Nb4N5 in I4/m, In_Nb, 1 in 16 by PBEsol => ΔE_sub 4.8 eV
PtCoO2 delafossite, Mg_Pt, 1 in 7 by PBEsol => ΔE_sub -2.4 eV
BaSr2Ga2Al3 in P63/mmc, Hg substituting for Ga, 1 in 8 by r²SCAN+D3(BJ)-ATM (remark: doubtful) => ΔE_sub 0.1 eV
dizirconium silicide in I4/mcm, Sr_Zr, 1 in 16 by PET-OMat-S (machine-learned potential) => ΔE_sub 2.9 eV